- monoclinic In$_{2}$Ga$_{2}$SnO$_{8}$ in C2/m, neutral Sn-on-Ga antisite, 39-atom cell: DFT (PBEsol) calculated largest E$_{g}$ near the Fermi energy 1.478 eV, calculated energy of the lowest unoccupied state relative to the highest occupied state 0.000 eV